* perovskite LaLuO<sub>3</sub>, (1 0 0) surface, top layer 2 O, then LaO: r2SCAN E<sub>SS</sub> − E<sub>V</sub> (filled surface states) 0.12 eV, depth of empty surface states below the conduction band minimum 0.95 eV, isotropic surface stress f (tensile positive) 0.8 N/m
* Sr2ZnGe2OS6 in P-421m, (110) surface, ending in half a plane of Zn over 2 S: r2SCAN E<sub>SS</sub> − E<sub>V</sub> (filled surface states) 0.83 eV, isotropic surface stress f (tensile positive) -0.1 N/m
* hexagonal elpasolite Cs<sub>2</sub>NaAlF<sub>6</sub> in R-3m, (01-12) surface, top layer Cs, then F: r2SCAN E<sub>SS</sub> − E<sub>V</sub> (filled surface states) 0.16 eV, isotropic surface stress f (tensile positive) 0.3 N/m
* Zn<sub>2</sub>SiO<sub>4</sub> phase IV, (0 1 1) surface, top layer SiO, then O: r2SCAN E<sub>SS</sub> − E<sub>V</sub> (filled surface states) 0.73 eV, isotropic surface stress f (tensile positive) 0.7 N/m
* WSiO<sub>5</sub> in C2/c, (1 1 0) surface, top layer Si, then 2 O: r2SCAN E<sub>SS</sub> − E<sub>V</sub> (filled surface states) 0.19 eV, isotropic surface stress f (tensile positive) -3.1 N/m
* LaAlO<sub>3</sub> in Imma, (1 2 1) surface, top layer 2 O, then O: r2SCAN E<sub>SS</sub> − E<sub>V</sub> (filled surface states) 0.26 eV, isotropic surface stress f (tensile positive) 1.4 N/m
* GaAl<sub>3</sub>O<sub>6</sub> in R-3, (10-11) surface, top layer GaO, then O: r2SCAN E<sub>SS</sub> − E<sub>V</sub> (filled surface states) 0.58 eV, depth of empty surface states below the conduction band minimum 1.55 eV, isotropic surface stress f (tensile positive) 0.3 N/m
* Sr<sub>6</sub>YRh(BO<sub>3</sub>)<sub>6</sub> in R-3, (3-2-12) surface, top layer O, then O, O and O: r2SCAN E<sub>SS</sub> − E<sub>V</sub> (filled surface states) 1.07 eV, depth of empty surface states below the conduction band minimum 0.95 eV, isotropic surface stress f (tensile positive) 0.2 N/m
* CaV3O7 in Pnma, (110) surface, ending in O over V: r²SCAN+U E<sub>SS</sub> − E<sub>V</sub> (filled surface states) 0.46 eV, depth of empty surface states below the conduction band minimum 0.65 eV, isotropic surface stress f (tensile positive) 0.1 N/m
* Ca<sub>3</sub>GeN<sub>3</sub> in R-3, (10-11) surface, top layer Ca, then N: r2SCAN E<sub>SS</sub> − E<sub>V</sub> (filled surface states) 0.12 eV, isotropic surface stress f (tensile positive) 0.6 N/m
* wurtzite AlN, (11-20) surface, top layer AlN, then AlN: r2SCAN E<sub>SS</sub> − E<sub>V</sub> (filled surface states) 0.12 eV, depth of empty surface states below the conduction band minimum 0.99 eV, isotropic surface stress f (tensile positive) -0.9 N/m
* ZnTa2O6 in Imm2, (100) surface, ending in 2 O over ZnTa2O2: r2SCAN E<sub>SS</sub> − E<sub>V</sub> (filled surface states) 0.18 eV, isotropic surface stress f (tensile positive) 1.2 N/m
* Sr<sub>2</sub>YInS<sub>5</sub> in Cmc2<sub>1</sub>, (1 0 0) surface, top layer a half layer of Sr<sub>2</sub>YInS<sub>5</sub>, then Sr<sub>2</sub>YInS<sub>5</sub>: r2SCAN E<sub>SS</sub> − E<sub>V</sub> (filled surface states) 0.33 eV, depth of empty surface states below the conduction band minimum 0.26 eV, isotropic surface stress f (tensile positive) 0.2 N/m
* X2-Y<sub>2</sub>SiO<sub>5</sub>, (0 0 1) surface, top layer Y, then O and O: r2SCAN E<sub>SS</sub> − E<sub>V</sub> (filled surface states) 0.17 eV, depth of empty surface states below the conduction band minimum 0.66 eV, isotropic surface stress f (tensile positive) 0.0 N/m
* In<sub>2</sub>Sn<sub>3</sub>S<sub>7</sub> in P2<sub>1</sub>/m, (1 0 0) surface, top layer S, then SnS: r2SCAN E<sub>SS</sub> − E<sub>V</sub> (filled surface states) 0.12 eV, isotropic surface stress f (tensile positive) -0.2 N/m
* CrBO3 in R-3c, (01-12) surface, ending in half a plane of BO over O: r²SCAN+U E<sub>SS</sub> − E<sub>V</sub> (filled surface states) 0.61 eV, depth of empty surface states below the conduction band minimum 0.65 eV, isotropic surface stress f (tensile positive) 1.3 N/m
* Hg<sub>2</sub>GeO<sub>4</sub> in Fddd, (1 1 1) surface, top layer Hg, then O: r2SCAN E<sub>SS</sub> − E<sub>V</sub> (filled surface states) 0.15 eV, isotropic surface stress f (tensile positive) -0.4 N/m
* monoclinic AlNbO<sub>4</sub>, (0 1 0) surface, top layer AlNbO<sub>4</sub>, then AlNbO<sub>4</sub>: r2SCAN E<sub>SS</sub> − E<sub>V</sub> (filled surface states) 0.36 eV, isotropic surface stress f (tensile positive) 0.4 N/m
* α-Zr<sub>2</sub>O(PO<sub>4</sub>)<sub>2</sub>, (1 0 -1) surface, top layer ZrO<sub>3</sub>, then O: r2SCAN E<sub>SS</sub> − E<sub>V</sub> (filled surface states) 0.27 eV, isotropic surface stress f (tensile positive) 1.3 N/m
* C<sub>8</sub>H<sub>14</sub>N<sub>2</sub>O<sub>9</sub>Sr in C2/c, (1 1 0) surface, top layer a half layer of O, then HN: r²SCAN+rVV10 E<sub>SS</sub> − E<sub>V</sub> (filled surface states) 0.14 eV, depth of empty surface states below the conduction band minimum 1.03 eV, isotropic surface stress f (tensile positive) 0.2 N/m
* Al2O3 in Pna21, (110) surface, ending in AlO (out of Al5O8) over Al4O7 (out of Al5O8) and Al6O8: r2SCAN E<sub>SS</sub> − E<sub>V</sub> (filled surface states) 0.37 eV, depth of empty surface states below the conduction band minimum 1.43 eV, isotropic surface stress f (tensile positive) 0.6 N/m
* Y2WO6 in P212121, (001) surface, ending in 2 O over O: r2SCAN E<sub>SS</sub> − E<sub>V</sub> (filled surface states) 0.76 eV, isotropic surface stress f (tensile positive) 1.5 N/m
* MgSn<sub>2</sub>F<sub>6</sub> in P2<sub>1</sub>/c, (0 1 1) surface, top layer Sn, then F: r2SCAN E<sub>SS</sub> − E<sub>V</sub> (filled surface states) 0.65 eV, depth of empty surface states below the conduction band minimum 0.10 eV, isotropic surface stress f (tensile positive) 0.6 N/m
* LiMnVF<sub>6</sub> in P4<sub>2</sub>nm, (1 0 0) surface, top layer 3 F, then LiMnV: r²SCAN+U E<sub>SS</sub> − E<sub>V</sub> (filled surface states) 0.10 eV, isotropic surface stress f (tensile positive) 0.1 N/m